{"formula": "YbCu2", "sg": "Imma", "xc": "DFT (r2SCAN)", "ratio of absorption cross-section to particle volume for a small sphere suspended in water at wavelengths of 400 to 700 nm [μm²/μm³]": 22, "ratio of absorption cross-section to particle volume for a small sphere suspended in water at wavelengths of 700 to 1350 nm [μm²/μm³]": 4.6}
{"formula": "Fe2HCl6", "sg": "P-1", "xc": "r2SCAN+U+rVV10", "mean Bader atomic volume of iron [Å³]": 12.6, "mean Bader atomic volume of hydrogen [Å³]": 3.4, "mean Bader atomic volume of chlorine [Å³]": 31.4}